PBEsol gives Ti_{Ag} in chalcopyrite silver gallium sulfide (site fraction 1/8) (remark: doubtful: the moment doesn't fit the electron count, so bands are partly filled on this k-mesh) a net μ_spin per cell of 2.186 Bohr magnetons and a maximum site-projected spin moment of 1.292 Bohr magnetons. r2SCAN predicts that a vanadium-for-Ag substitution in delafossite silver aluminate in #166 (site fraction 1/7) has a net μ_spin per cell of 3.926 Bohr magnetons and a maximum site-projected spin moment of 2.762 Bohr magnetons. r2SCAN predicts that V_{Te}[0] in KAcSeTe in #160 (28-atom simulation cell) has a net μ_spin per cell of 0.004 Bohr magnetons and a maximum site-projected spin moment of 0.000 Bohr magnetons. optB88-vdW predicts that a neutral S vacancy (site 1 of 7) in HfZr3S7Se in P3m1 (36-atom cell) (remark: doubtful: the moment doesn't fit the electron count, so bands are partly filled on this k-mesh) has a net μ_spin per cell of 1.508 Bohr magnetons and a maximum site-projected spin moment of 0.358 Bohr magnetons. r2SCAN predicts that V_{N}[0] (site 4 of 4) in In3Al3B2N8 in #35 (32-atom simulation cell) has a net μ_spin per cell of 1 Bohr magnetons and a maximum site-projected spin moment of 0.109 Bohr magnetons. r2SCAN predicts that Sb_{Mg} in Mg6TiO8 in #225 (site fraction 1/24) (remark: doubtful) has a net μ_spin per cell of 1 Bohr magnetons. SCAN+rVV10 predicts that Bi substituting for S (site 2 of 3) in TiS3 in P21/m (1 in 24) (remark: doubtful: the cell isn't fully relaxed) has a net μ_spin per cell of 1.077 Bohr magnetons and a maximum site-projected spin moment of 0.236 Bohr magnetons. PBEsol gives Mg substituting for V in NbVO5 in Pnma (1 in 4) a net μ_spin per cell of 3 Bohr magnetons and a maximum site-projected spin moment of 0.696 Bohr magnetons. r2SCAN+D3(BJ)-ATM predicts that Na substituting for Al in MgAl2O4 in Cmcm (8.33% Na) has a net μ_spin per cell of 2 Bohr magnetons and a maximum site-projected spin moment of 0.524 Bohr magnetons. AM05 gives Pd_{Sc} (site 1 of 2) in Sc2S3 (scandium(III) sulfide) in #70 (site fraction 1/16) a net μ_spin per cell of 0.989 Bohr magnetons and a maximum site-projected spin moment of 0.362 Bohr magnetons. optPBE-vdW gives Ni_{Al} (next to 3 P and 1 Sb) in Ga3AlP3Sb in #156 (site fraction 1/6) (remark: doubtful: the moment doesn't fit the electron count, so bands are partly filled on this k-mesh) a net μ_spin per cell of 1.491 Bohr magnetons and a maximum site-projected spin moment of 0.730 Bohr magnetons. PBEsol predicts that Mn_{V} (site 1 of 2) in V4GaSiN2 in #187 (site fraction 1/16) (remark: doubtful: two programs disagree under PBEsol) has a net μ_spin per cell of 2.257 Bohr magnetons and a maximum site-projected spin moment of 1.743 Bohr magnetons. r2SCANh gives Ir_{Nb} in ferroelectric lithium niobate in #161 (site fraction 1/8) a net μ_spin per cell of 2 Bohr magnetons and a maximum site-projected spin moment of 1.167 Bohr magnetons. r2SCAN gives Bi substituting for Se in BeZnSeTe in R3m (1 in 7) a net μ_spin per cell of 1 Bohr magnetons and a maximum site-projected spin moment of 0.256 Bohr magnetons. SOGGA predicts that a neutral Li vacancy (6-fold site) in K2Li3I5 in C2/m (30-atom cell) (remark: doubtful: the moment doesn't fit the electron count, so bands are partly filled on this k-mesh) has a net μ_spin per cell of 0.747 Bohr magnetons and a maximum site-projected spin moment of 0.068 Bohr magnetons. r2SCAN gives Co_{Mg} in MgCN2 (magnesium cyanamide) in #166 (site fraction 1/16) (remark: doubtful: two programs disagree under PBEsol) a net μ_spin per cell of 3 Bohr magnetons and a maximum site-projected spin moment of 2.606 Bohr magnetons. HSE06 predicts that Bi_{Mn} in Ag4Mn3Te8 in #166 (site fraction 1/6) has a net μ_spin per cell of 18.4 Bohr magnetons and a maximum site-projected spin moment of 4.410 Bohr magnetons. HISS gives Sn_{Al} (site 1 of 2) in Zn3Al2Se6 in #146 (site fraction 1/8) a net μ_spin per cell of 1 Bohr magnetons and a maximum site-projected spin moment of 0.165 Bohr magnetons. PBEsol gives Nb_{Bi} (site 1 of 2) in β-bismuth tantalate (site fraction 1/4) a net μ_spin per cell of 2 Bohr magnetons. LDA gives Pd_{Si} in chalcopyrite magnesium silicon phosphide (site fraction 1/16) (remark: doubtful: the moment doesn't fit the electron count, so bands are partly filled on this k-mesh) a net μ_spin per cell of 1.498 Bohr magnetons and a maximum site-projected spin moment of 0.318 Bohr magnetons. PBEsol gives a neutral Al vacancy (site 3 of 3) in Ga3Al3P4As2 in Pm (24-atom cell) (remark: doubtful) a net μ_spin per cell of 0.109 Bohr magnetons and a maximum site-projected spin moment of 0.037 Bohr magnetons. rev-vdW-DF2 predicts that Mo_{Ca} in Ca4Al6O13 (tetracalcium trialuminate) in #217 (site fraction 1/8) has a net μ_spin per cell of 2 Bohr magnetons and a maximum site-projected spin moment of 1.403 Bohr magnetons. PBEsol gives V_{O}[0] (next to 1 Mn and 1 Ta) in Ba4MnTaO8 in #65 (28-atom simulation cell) (remark: doubtful: the moment doesn't fit the electron count, so bands are partly filled on this k-mesh) a net μ_spin per cell of 7.778 Bohr magnetons and a maximum site-projected spin moment of 3.966 Bohr magnetons. PBEsol gives Ir_{Si} in β-strontium orthosilicate in #14 (site fraction 1/4) a net μ_spin per cell of 3 Bohr magnetons.